* H-adsorbed β-Ga₂O₃(010) (rearranged, initially bare, 20.4 atoms/nm²), cell area 1.37 nm²: r2SCAN+rVV10 (remark: a rebuilt layer, which a real surface needn't reach) number of broken back bonds in the cell 22
* the gas-phase ligand exchange Rh(Me-amd)(CO)2 + AlH3 → RhH(CO)2 + AlH2(Me-amd), Me-amd: N,N'-dimethylacetamidinate: collision theory for hard spheres 5 Å across (remark: not checked against measurements; no saddle was found, and the real rate may be far lower; one step's saddle wasn't found in DFT; the pair may be trapped as a complex) log10 of an upper bound on the rate constant in cm³ molecule⁻¹ s⁻¹ (100 °C, high-pressure limit) -9.4, log10 of an upper bound on the rate constant in cm³ molecule⁻¹ s⁻¹ (200 °C, high-pressure limit) -9.3, log10 of an upper bound on the rate constant in cm³ molecule⁻¹ s⁻¹ (300 °C, high-pressure limit) -9.3, log10 of an upper bound on the rate constant in cm³ molecule⁻¹ s⁻¹ (400 °C, high-pressure limit) -9.2
* bare molybdenum(110), reaction AlEt3 → AlEt2* + Et* (AlEt3 = triethylaluminium), in-plane cell area 1.12 nm², pressure of the gas 10 Pa: transition-state theory on optB88-vdW//r2SCAN+rVV10 (remark: r2SCAN+rVV10 missed its lab check on sticking probabilities) log10 of the rate constant of the reaction from the adsorbed state in s⁻¹ (250 °C) 11.8
* bare ruthenium(0001), reaction Ti(NMe2)4 → Ti(NMe2)3* + NMe2* (Ti(NMe2)4 = tetrakis(dimethylamido)titanium) at a full inhibitor layer of acetylacetone (enol) (bound by Hacac → C5H7O2* + ½ H2; 2.5 per nm²), less one molecule per cell,, in-plane cell area 1.57 nm², pressure of the gas 10 Pa: transition-state theory on rev-vdW-DF2//r2SCAN+rVV10 (remark: not checked against measurements; a product has no bond to the surface, and might desorb; from a constrained structure, not a true saddle; the inhibitors move aside, over an unknown barrier; the product can fall back, so it assumes a further step that takes 1 s; with estimated vibrations) log10 of the net rate per site in s⁻¹, ignoring competing reactions (150 °C) -26.3, log10 of the net rate per site in s⁻¹, ignoring competing reactions (250 °C) -25.2, log10 of the net rate per site in s⁻¹, ignoring competing reactions (350 °C) -24.4
* pristine (001) facet of m-HfO₂, S atom (in C2H5S; bonded to C, and to 2 Hf of the surface) of reacted EtSH (split into C2H5S (on Hf) and H (on O)), coverage 0.95 × 10¹⁴ cm⁻²: PBEsol ΔSCF on r2SCAN+rVV10 geometries (remark: not checked against measurements; the surface is metastable, as it has a lower form; other products may be lower) core-level S 2p3/2 binding-energy shift (relative to S bonded to H and C in gaseous EtSH) -1.77 eV
* amorphous GaZnO_x (Ga/Zn = 2/1), O atom (bonded to 1 Ga and 3 Zn; 2.60 Å from the defect) at interstitial H (charge -1; as H on metal; nearest metals Zn at 1.7 Å, Zn at 1.8 Å, Zn at 1.9 Å, Ga at 3.1 Å and Ga at 3.5 Å): HSE06 on r2SCAN geometries (remark: such values missed their lab check; a learned potential made the glass; usually not the lowest form at this charge; includes a lasting rearrangement of the glass) quadrupole coupling C_Q of ¹⁷O -3.70 MHz
* reduced-density amorphous InGaZnO₄ (ρ = 5.24 g cm⁻³), O atom (bonded to 1 In and 2 Ga; 2.38 Å from the defect) at an O vacancy holding one H (charge +1; as H on metal; the missing O was bonded to 2 In, 1 Ga and 1 Zn; nearest metals Ga at 1.8 Å, Zn at 2.0 Å, In at 2.5 Å, In at 3.1 Å and In at 3.7 Å): r²SCAN (remark: not checked against measurements; a learned potential made the glass; without the cell's charged background, about 0.2 eV higher per unit of positive charge; with the core hole its sign may differ) initial-state O 1s binding-energy shift (relative to its element's mean in the defect-free film) 0.40 eV, initial-state O 1s binding-energy shift (relative to the same atom without the defect) 0.16 eV
* H interstitial in amorphous Ga-Zn-O (Ga:Zn = 1:2), mean across O sites with 3 Zn in the first coordination shell: r²SCAN (remark: a learned potential made the glass; not checked against measurements) energy relative to the average O site (charge +1) -0.49 eV
* monoclinic As₂Se₃, substitutional Sb impurity at the Se site, Wyckoff position 4e, coordinated by 2 As at 2.45 Å on average: DD-RSH-CAM (remark: this method missed its lab check) transition level above valence band (+1/0) 0.63 eV, transition level below conduction band (+1/0) 1.56 eV, transition level above valence band (0/-1) 1.13 eV, transition level below conduction band (0/-1) 1.06 eV
* amorphous TiO2 with 4.1 OH per nm², reaction [C6H6N]* + MoCl5 → Cl* + [C6H6N]MoCl4 at a full inhibitor layer of aniline (bound by aniline + OH* → C6H6N* + H2O; 2.7 per nm²), 1.46 nm² cell, gas at 10 Pa: transition-state theory on rev-vdW-DF2//r2SCAN+rVV10 (remark: not checked against measurements; from a constrained structure, not a true saddle; one patch of a glass that a learned potential made; the products lie above the transition state; with estimated vibrations) log10 of the reaction probability per collision (400 °C) 0.0
* N2 O1 Si2 [Cmc2₁], oxygen–silicon divacancy, charge 0, spin 1, about C1 symmetry, nucleus: Si with 1 O at 1.63 Å and 3 N at 1.69 to 1.74 Å, 1.69 Å from the atom with the most spin, the higher in isotropic coupling's size of 2 such: DD-PBE0 on HSE06 geometries (remark: the ground state is unsure) net spin on the atom (in its Voronoi cell) 0.006 electrons
* adsorption system of PF₅ on hydroxylated Al₂O₃(0001) (α phase), 15.3 bridging OH nm^-2, molecular adsorption, coverage 0.73 nm⁻²: r2SCAN+rVV10 (remark: not checked against measurements; at best metastable, as a reacted form is lower in r2SCAN+rVV10; a bond of the surface opens) adsorption energy (negative if bound) -1.27 eV
* O atom loss from gas-phase SOI₂⁻ to give SI₂⁻: ωB97M-V//ωB97X-D3(BJ) (remark: not checked against measurements) dissociation energy at 0 K 4.41 eV
* amorphous InZnO_x (In/Zn = 1/3), O atom (bonded to 4 Zn at 1.91 to 2.08 Å), defect-free, melt-quenched sample 3: LAK on r2SCAN geometries (remark: such values missed their lab check; a learned potential made the glass) quadrupole coupling C_Q of ¹⁷O -1.77 MHz
* aqueous conversion of [FeF(OH)(H2O)4] (octahedral, quintet) to [FeF(OH)(H2O)2] (tetrahedral, quintet), balanced with H2O(l): PBE0-D3(BJ)/SMD//B3LYP-D4 with no outer waters (remark: not checked against measurements) standard Gibbs energy change at 25 °C -9.2 kJ/mol
* the aqueous cleavage of the Si-N bond of Si(OH)3-NHSi(OH)3 (a cluster model of silicon nitride) by water (helped by H3PO4), 3 further explicit waters, etchant at 1 mol/L, associative path: ωB97M-V/C-PCM//B3LYP-D4 (remark: this method missed its lab check; the change with temperature is unreliable; ωB97M-V's Si-N barriers are far below those from measured etch rates) log10 of the Eyring rate per bond in s⁻¹ (80 °C, 1 mol/L of etchant) 2.9, log10 of the Eyring rate per bond in s⁻¹ (160 °C, 1 mol/L of etchant) 2.5
* bulk solid Zr(C₁₂H₂₂N₂Si₂)₂, molecular solid, C2/c, 2 f.u. per primitive cell: rev-vdW-DF2 mean Zr-N bond length 2.087 Å, mean Zr-C bond length 2.917 Å, shortest intermolecular C-H contact 2.59 Å, shortest intermolecular H-H contact 2.31 Å, shortest intermolecular C-C contact 3.53 Å
* an N dangling bond (backed by three Ga) with S in place of the N near the interface of Al2SiO5 on GaN(0001), 1.2 Å into the GaN from interface 2, the N face, (000-1), of GaN against Al2SiO5: r²SCAN (remark: one site in one model; the same calculation in HSE06 missed its lab check) transition level above valence band of GaN (+1/0) 0.51 eV
* SiO₂ (amorphous, OH surface density 4.1/nm²), etch step (*O)Si(OH)3 + H2O(g) → *OH + Si(OH)4(g) (H2O breaking the last Si-O back bond, with a neighbouring group of the surface as the proton's relay; once the site has reacted with 2 H2O), Si center with Si-O distances of 1.61, 1.61, 1.63 and 1.65 Å before reaction, 1.63 Å bond cleaved, 1.45 nm² simulation cell: transition-state theory on r2SCAN+rVV10 (remark: this method missed its lab check on barriers; one patch of a glass that a learned potential made; one site of one small amorphous model; the products lie above the transition state; the surface is metastable, as it has a lower form) log10 of the rate of crossing the barrier in s⁻¹ (from the gas at 1 Torr, per free site, 250 °C) -5.0, log10 of the rate of crossing the barrier in s⁻¹ (from the gas at 1 Torr, per free site, 600 °C) -2.8, log10 of the rate constant of crossing the barrier in s⁻¹ (from the adsorbed state, 25 °C) -10.8, log10 of the rate constant of crossing the barrier in s⁻¹ (from the adsorbed state, 250 °C) -1.7, log10 of the rate constant of crossing the barrier in s⁻¹ (from the adsorbed state, 600 °C) 3.1
* tantalum on the boron site in freestanding monolayer h-BN: r2SCAN+rVV10 with spin–orbit coupling (remark: such values missed their lab check) transition level above valence band (+2/+1) -1.82 eV, transition level relative to the vacuum level (+2/+1) -7.87 eV, transition level above valence band (+1/0) 1.95 eV, transition level relative to the vacuum level (+1/0) -4.09 eV, transition level above valence band (0/-1) 4.55 eV, transition level relative to the vacuum level (0/-1) -1.49 eV
* aqueous cleavage of the Si-O bond of SiF3-OSO2OH (a cluster model of SiO2 in sulfuric acid) by F⁻, 3 additional explicit H₂O, etchant at 1 mol L⁻¹, associative reaction path: LC-ωPBE-D3(BJ)/SMD//B3LYP-D4 (remark: this method missed its lab check; in ωB97M-V/SMD it lies below a neighboring minimum, so is no barrier from that side) Gibbs energy of the third transition state relative to the separated reactants (2 H transfers, 25 °C) -112.0 kJ/mol
* α-As₂Te₃ [C2/m], Si in an interstitial position, atoms exchanged with reservoirs of the pure elements: r2SCAN+rVV10 with HSE06 band edges (remark: a lower state may be missing; not checked against measurements) formation energy with Fermi level in mid gap 0.79 eV, most stable charge with Fermi level in mid gap 2 e
* β-Si₃N₄, substitutional O impurity at the N site, charge -2, spin 1/2, on the N site with 3 Si at a mean 1.74 Å, about C1 symmetry, nucleus: O with 2 Si at 1.65 to 1.68 Å, part of the defect, 1.65 Å from the atom with the most spin: r2SCAN on HSE06 geometries (remark: this charge is never the stable one) quadrupole coupling eQVzz/h of ¹⁷O -2.70 MHz, net spin on the atom (in its Voronoi cell) 0.050 electrons
* wurtzite GaN, N self-interstitial, charge +2, spin 1/2, about C1 symmetry, nucleus: Ga with 4 N at 1.88 to 2.05 Å, 2.7 Å from the atom with the most spin: PBEsol on HSE06 geometries (remark: the isotropic part lacks core polarization) isotropic ⁶⁹Ga hyperfine coupling a 100 MHz, axial ⁶⁹Ga hyperfine coupling b (A∥ = a + 2b) 21.8 MHz